Calculated properties

formula, symmetry, case, method, remark, result, measured
bare (001) surface of monoclinic HfO2, -, "Cl atom (bonded to Al, and to 2 Hf of the surface; Cl-Al 2.26 Å, Cl-surface Hf 2.63 to 3.06 Å) of intact adsorbed AlCl3, adsorbed at an areal density of 0.95/nm²", r2SCAN on r2SCAN+rVV10 geometries, "the surface is metastable, as it has a lower form; at best metastable, as a reacted form is lower", ground-state Bader charge of Cl -0.75 e; atoms-in-molecules (AIM) charge on Cl with the core vacancy present and its charge counted -0.02 e; Bader electron gain ΔN of the adsorbate in response to core ionization (overestimates the transferred charge) 0.22, -
vapor-phase ligand metathesis of TaHCl4 with SiH4 giving TaH2Cl3 and SiH3Cl, -, -, ωB97M-V//ωB97X-D3(BJ), not checked against measurements, activation enthalpy at 298 K relative to the separated reactants on the singlet surface 85.0 kJ/mol, -
interstitial Sn in H-free amorphous SiOC at 9% C, -, "q = +2, midgap Fermi level, mean over the most stable site in each supercell", PBEsol on r2SCAN geometries, not checked against measurements; the glass is a bond-switching model, dissolution energy relative to bulk Sn 2.25 eV; formation energy with μ_Sn set to the energy of an isolated Sn atom -1.31 eV, -
pristine Au(111), -, "Cl atom (in Cl4Mo; bonded to Mo; Cl-Mo 2.25 Å) of the adsorbed product of the step MoCl5 → MoCl4* + Cl*, adsorbed at an areal density of 0.86/nm²", r2SCAN ΔSCF on r2SCAN+rVV10 geometries, not checked against measurements; the real surface's full reconstruction is left out; the product may have lower forms, "ΔBE(Cl 2p3/2) vs. Cl bonded to H in HCl(g) (adsorbate-free surface work function Φ added) -4.56 eV; Cl 2p3/2 BE shift, initial-state part (adsorbate-free surface WF added, reference: Cl bonded to H in gas-phase HCl) -0.49 eV; Cl 2p3/2 BE shift due to final-state effects, referenced to Cl bound to H in HCl vapor (WF of the adsorbate-free surface added to the BE) -4.07 eV", -
a-InGaZnO (In:Ga:Zn = 5:1:6), -, "O atom (of a hydroxyl; neighbours In at 2.14 Å (which has 6 O), In at 2.40 Å (5 O); H at 0.988 Å; 0.99 Å from the defect) at an O vacancy holding two H (charge +2; as one H on metal and a hydroxyl; the missing O was bonded to 2 In and 1 Ga; nearest metals Ga at 1.8 Å, In at 2.3 Å, In at 2.4 Å, Zn at 3.4 Å and Zn at 3.7 Å)", r2SCAN meta-GGA, "not checked against measurements; a learned potential made the glass; without the cell's charged background, about 0.2 eV higher per unit of positive charge; with the core hole its sign may differ", O 1s XPS binding energy shift (initial-state approximation) referenced to the mean of all O sites in the defect-free film 0.33 eV; initial-state ΔBE(O 1s) vs. the same atom without the defect 0.26 eV, -
zinc-blende GaP, F-43m, cadmium-on-gallium substitution, r2SCAN with HSE06 band edges, may be too deep; only probably shallow; this method missed its lab check, (0/-) level relative to the valence band maximum 0.19 eV; (0/-) level's depth below the conduction band minimum 2.07 eV, "GaP (zincblende, F-43m): defect level above the valence band = 0.0965 eV (for Cd, acceptor), defect level above the valence band = 0.097 eV (for Cd, acceptor, Ga site)"
near-interface C_O plus H in an a-Al2O3/a-In3GaZn2O8 stack, -, "within non-crystalline In3GaZn2O8, 2.3 Å from interface no. 1", HSE06 hybrid DFT, one site in one model; its depth differs with its charge, net magnetic moment (spin only) in charge state +1 0.00 Bohr magnetons, -
a-InGaZnO (In:Ga:Zn = 3:2:1), -, "O atom (bonded to 3 In and 1 Ga; 3.10 Å from the defect) at an O vacancy holding one H (charge +1; as H on metal; the missing O was bonded to 4 In; nearest metals In at 2.0 Å, In at 2.2 Å, In at 2.2 Å, In at 2.3 Å and Ga at 3.3 Å)", LAK on r2SCAN geometries, "such values missed their lab check; a learned potential made the glass; the sign means little, as η is near 1", ¹⁷O NMR quadrupolar coupling parameter C_Q -1.92 MHz, -
"initially bare cubic TaN(100), after replacing 5.2 N per nm² by 2 O each", -, 0.77 nm² cell, r2SCAN+rVV10, "a rebuilt layer, which a real surface needn't reach; from a provisional projection; the slab may be too thin; the starting surface has a lower form", "mean ICOHP in the starting surface of the tantalum–nitrogen back bonds that remain intact, surface Ta subsequently bonded to 2 added O -3.92 eV; mean ICOHP of the intact Ta–N back bonds after modification, for surface Ta bonded to 2 added O -4.68 eV", -
gaseous SnH2(OH)2, -, name: dihydridodihydroxotin, binary-encounter-Bethe (BEB) theory on G0W0 levels//ωB97X-D3(BJ), this method missed its lab check, peak electron-impact TICS 8.47 Å², -
one W atom on free-standing pristine monolayer 1T-PtS2, -, at its deepest site, r2SCAN+rVV10, "at its deepest site the atom has taken the place of one Pt, which it pushed off", vertical distance from the sheet midplane 0.44 Å; Bader charge on the W atom 1.68 e; W magnetic moment (Hirshfeld) 0.93 Bohr magnetons; total spin magnetic moment 2 Bohr magnetons; shortest W-S distance 2.26 Å; shortest W-Pt distance 2.51 Å, -
SiC, P63mc, "Sn dopant on the Si sublattice at the C core of the 90° Shockley partial on the basal plane, 4H polytype, Burgers vector 1/3⟨1-100⟩, line along ⟨11-20⟩, glide plane (0001), core structure: glide set, with the single-period reconstruction, one defect per 12.3 Å of line", r2SCAN meta-GGA, "this method missed its lab check in Si; the clean core has a lower form, which was corrected for", binding energy to the dislocation in charge state 0 (positive = attractive) 0.91 eV, -
"SiC (4H polytype, (11-20) face, H-covered)", -, "neutral O atom on C's site, cell area 1.07 nm²", r2SCAN+rVV10, this method missed its lab check; the dopant has lost some of that site's bonds, "segregation energy from the fifth to the third atomic layer, negative if favorable -0.15 eV; segregation energy from the fifth atomic layer to the top atomic layer, with that site's H gone to the gas as ½ H2 (negative if favourable) -1.48 eV", -
"α-cristobalite SiO2(101) with 4.9 F per nm², then modified (O replaced by 2 F: 0.6 per nm²)", -, "recoil ejection of Si from the surface, kick along the outward normal to the Si atom and not to its ligands, which has 2 Si-O and 2 Si-F bonds to the surface or its ligands and lies 1.00 Å below the highest atom, 1.63 nm² cell at 0 K", r2SCAN molecular dynamics, not checked against measurements; it passes close to another atom, recoil ejection threshold for Si leaving as SiF2 19.8 eV, -
In-Zn-O in the amorphous phase (In:Zn at. ratio 1:2), -, "O atom (bonded to 2 In and 2 Zn; 3.08 Å from the defect) at an O vacancy with one H 2.9 Å away (charge -1; as H on metal; the missing O was bonded to 4 Zn; the metals nearest to the vacant site are Zn at 1.5 Å, Zn at 1.6 Å, Zn at 1.8 Å, Zn at 2.3 Å and Zn at 3.2 Å)", r2SCAN meta-GGA, "such values missed their lab check; a learned potential made the glass; it may ionize in a larger cell; metals trap two of the electrons, and in HSE06 such forms are almost never as stable as charge +1; the sign means little, as η is near 1", ¹⁷O NMR quadrupolar coupling parameter C_Q 2.08 MHz; quadrupolar asymmetry parameter ηQ 0.97, -
3R-MoS2, R3m, potassium-on-molybdenum substitution, HSE06 hybrid DFT, -, (-/2-) level relative to the valence band maximum 0.69 eV; (-/2-) level's depth below the conduction band minimum 0.61 eV, -